PuOsB2 (Pnma) by r²SCAN => magnetic polarization J 0.98 T, P(EF) 42 %
Rb3La2UTe6 (C2/m) by r2SCAN+rVV10 => U 5f orbital occupancy per atom 3.2, occupied U 5f band centre relative to the VBM -0.11 eV, Te 5s orbital occupancy per atom 1.7, occupied Te 5s band centre relative to the VBM -10.91 eV, Te 5p orbital occupancy per atom 4.8, occupied Te 5p band centre relative to the VBM -2.56 eV
BaSiAs3 (P1) by r2SCAN+rVV10 (remark: metallic, and in good metals electrons carry most of the heat) => B/G 2.08, longitudinal acoustic velocity 3.33 km/s, transverse sound velocity 1.80 km/s, average speed of sound 2.01 km/s, Debye temperature 199 K, minimum lattice contribution to the thermal conductivity 0.42 W m-1 K-1
HfTi3CN3 (Pm-3m) by r²SCAN => volume-specific absorption cross-section σ_abs/V of a small sphere in H₂O (400–700 nm) 31 μm²/μm³, volume-specific absorption cross-section σ_abs/V of a small sphere in H₂O (700–1350 nm) 5.4 μm²/μm³